Simulation summary

Compound; Space group; Theory; Result
Si: silicon with 1 B, 1 N and 2 H added, and 1 Si removed, structure 74053e; -; PBEsol; E − E_start -0.46 eV
AlAuS2; I-42d; HSE06 hybrid DFT; calculated bandgap 1.9 eV
Sn2PtRuTa2; P-4m2; r2SCAN meta-GGA; E_f -0.5 eV per atom
Zn2Ir3La; P6/mmm; DFT (PBE); E_f -0.4 eV per atom
rutile-type FeO2; -; r2SCAN+U; bulk elastic modulus 148 GPa
MgAc2Lu; Fm-3m; r2SCAN meta-GGA; atomic volume 36 Å3/atom
Sn4IrLi; I4/mcm; DFT (PBE); "density 8.70 g/cc; decomposition energy ΔEd (compound minus competing phases) -41 meV/atom; cohesive energy Ec 3.90 eV per atom; total DOS at the Fermi energy 0.24 per eV per atom"
GaAs, doped with 10^19 cm⁻³ Be and 10^20.7 cm⁻³ Sb, grown at 1000 °C with anion share 0.58; -; HSE (33% exact exchange) defect energies in mass action; "log₁₀ of the valence-band hole concentration in cm⁻³ 19.00; common logarithm of the compensating charge per cubic centimetre 16.46; base-10 logarithm of the equilibrium solubility in cm⁻³ 20.36; supersaturation of the dopant -0.248 eV"